DFT results

substitutional Co on the Al sublattice at the Σ7 (321)/[$\bar{1}$11] STGB in CsCl-type NiAl, 0.92 nm² per solute atom by RPBE (remark: not checked against measurements) => Rice-Wang embrittlement energy per solute atom, signed negative for embrittlers and positive for cohesion enhancers, solute at its lowest-energy site on either fracture surface 0.29 eV
Rh (fcc) sigma-9 (114)[1$\bar{1}$0] symmetric tilt boundary containing Ge, 1.23 nm² per solute atom by PBEsol (remark: only its sign in r2SCAN was checked against measurements; the fracture surfaces are metastable) => effect of solute on work of separation, per solute atom, Rice-Wang (positive = cohesion-enhancing, negative = embrittling), without solute rearrangement to other surface sites -1.10 eV
interstitial Cu at the Σ5 (210)[001] symmetric tilt grain boundary in rock-salt TiN, one solute atom per 0.80 nm² by r2SCAN (remark: not checked against measurements) => Rice-Wang embrittlement energy per solute atom, signed negative for embrittlers and positive for cohesion enhancers, solute at its lowest-energy site on either fracture surface 0.32 eV, ΔW$_{sep}$ (solute at its lowest-energy fracture-surface site) 0.06 J/m^2, free-surface segregation energy ΔE$_{seg}$^FS in TiN, relative to the solute on an interstitial bulk site, for the most stable site on either fracture surface (negative = segregation favored) -6.60 eV
Zn at the coincidence interface of Rh(111) with TiN(001), one solute atom per 1.00 nm², matched at 16:11 surface cells, rotated by 4.3°, TiN strained by 2.4% and -0.8% by RPBE (remark: the same calculation in r2SCAN missed its lab check; an idealized interface, with no sites tried inside the TiN) => change in ideal work of separation per segregant atom, Rice-Wang thermodynamic model, segregant on the Rh fracture surface (negative if embrittling) -0.38 eV
Mg substituting for Al at the Σ5 (310)[001] symmetric tilt grain boundary in RhAl with the CsCl structure, 0.84 nm² per solute atom by RPBE (remark: not checked against measurements) => Rice-Wang embrittlement energy per solute atom, signed negative for embrittlers and positive for cohesion enhancers, solute at its lowest-energy site on either fracture surface -0.18 eV
Mg at the Rh/β-Si$_3$N$_4$ coincidence phase boundary, (111) plane of Rh against (0001) plane of β-Si$_3$N$_4$, 1 solute per 1.56 nm², 25:3 surface unit cell match, twist angle 30°, Si$_3$N$_4$ strain 2% and 2% by r2SCAN (remark: this method missed its lab check; an idealized interface, with no sites tried inside the Si3N4; the host has moments that may be an artifact; the fracture surfaces are metastable; includes a transfer of charge that parted faces wouldn't have) => Rice-Wang change in work of separation per solute atom, solute on the Si$_3$N$_4$ fracture surface (negative if embrittling) -0.04 eV, shift in the work of separation per unit interface area due to segregation, for cleavage leaving the solute on Si$_3$N$_4$ 0.00 J/m^2
Mn substituting for Cu at the coincidence interface of Al-terminated θ-CuAl2(001) with TiN(001), one solute atom per 0.72 nm², matched at 1:4 surface cells, rotated by 0°, TiN strained by 0.3% and 0.3% by RPBE (remark: the same calculation in r2SCAN missed its lab check; an idealized interface, with no sites tried inside the TiN) => Rice-Wang change in work of separation per solute atom, solute on the CuAl$_2$ fracture surface (negative if embrittling) 0.64 eV
Mn substituting for Si at the Σ9 (221)[1$\bar{1}$0] symmetric tilt grain boundary in fluorite CoSi$_2$, 1.27 nm² per solute atom by r2SCAN (remark: not checked against measurements) => Rice-Wang embrittlement energy per solute atom, signed negative for embrittlers and positive for cohesion enhancers, solute at its lowest-energy site on either fracture surface -0.04 eV, ΔW$_{sep}$ (solute at its lowest-energy fracture-surface site) -0.01 J/m^2, surface segregation energy from a substitutional site in bulk CoSi$_2$, solute at its most stable site on either fracture surface (negative if bound) -0.81 eV
F interstitial at the (114)[1$\bar{1}$0] symmetric tilt GB in C11b WSi$_2$, 0.82 nm² per solute atom by RPBE (remark: not checked against measurements; on the faces it's nearly two separate defects) => effect of solute on work of separation, per solute atom, Rice-Wang (positive = cohesion-enhancing, negative = embrittling), without solute rearrangement to other surface sites -3.47 eV
substitutional Co on Mo sites at the MoSi$_2$(110)/TiN(111) interface (tetragonal MoSi$_2$, Ti-terminated TiN), 1 solute per 0.71 nm², 4:9 surface unit cell match, twist angle 0.1°, TiN strain 0.9% and 0.6% by RPBE (remark: the same calculation in r2SCAN missed its lab check; an idealized interface, with no sites tried inside the TiN; the conductor would break within itself first) => Rice-Wang change in work of separation per solute atom, solute on the MoSi$_2$ fracture surface (negative if embrittling) -0.48 eV
interstitial F at the coincidence interface of Al-terminated θ-CuAl2(001) with Ta-terminated WC-type TaN(0001), one solute atom per 1.08 nm², matched at 3:15 surface cells, rotated by 15°, TaN strained by 0.1% and -3.7% by RPBE (remark: the same calculation in r2SCAN missed its lab check; an idealized interface, with no sites tried inside the TaN; the conductor would break within itself first; the fracture surfaces are metastable) => Rice-Wang change in work of separation per solute atom, solute on the CuAl$_2$ fracture surface (negative if embrittling) -1.04 eV
Ag impurity at the Σ5 (310)[001] symmetric tilt grain boundary in face-centered cubic Ir, 0.94 nm² per solute atom by PBEsol (remark: only its sign in r2SCAN was checked against measurements) => Rice-Wang embrittlement energy per solute atom, signed negative for embrittlers and positive for cohesion enhancers, solute at its lowest-energy site on either fracture surface -1.30 eV
Fe at the coincidence interface of Cu(111) with Ru(0001), one solute atom per 0.72 nm², matched at 13:12 surface cells, rotated by 16.1°, Ru strained by -2.7% and -2.7% by r2SCAN (remark: this method missed its lab check; an idealized interface, with no sites tried inside the Ru; the conductor would break within itself first) => change in ideal work of separation per segregant atom, Rice-Wang thermodynamic model, segregant on the Ru fracture surface (negative if embrittling) 0.48 eV, segregation-induced change in ideal work of fracture per unit area, solute ending up on the Ru fracture surface 0.11 J/m^2
N at the coincidence interface of Cu(111) with Ta-terminated rock-salt TaN(111), one solute atom per 0.72 nm², matched at 13:9 surface cells, rotated by 13.9°, TaN strained by -2.3% and -2.3% by PBEsol (remark: the same calculation in r2SCAN missed its lab check; an idealized interface, with no sites tried inside the TaN; the partner has distorted; the conductor would break within itself first) => change in ideal work of separation per segregant atom, Rice-Wang thermodynamic model, segregant on the Cu fracture surface (negative if embrittling) 2.06 eV
Ti-substituted Hf site at the (110) twin boundary of monoclinic-phase HfO$_2$, charge number 0, interfacial solute concentration of one atom per 1.15 nm^2 by PBEsol (remark: not checked against measurements; the cut leaves faces that lie above the crystal's plain ones) => Rice-Wang embrittlement energy per solute atom, signed negative for embrittlers and positive for cohesion enhancers, solute at its lowest-energy site on either fracture surface -0.44 eV
W at the coincidence interface of Cu(111) with two sheets of graphene, 0.66 nm² per solute atom, 12:13 coincidence of surface unit cells, 16.1° in-plane rotation, strain in graphene of -1.5% and -1.5% by rev-vdW-DF2 (remark: the same calculation in r2SCAN missed its lab check; an idealized interface, with no sites tried inside the graphene) => Rice-Wang strengthening energy η per solute atom (η < 0 for embrittlement, solute on the graphene side after separation) 6.03 eV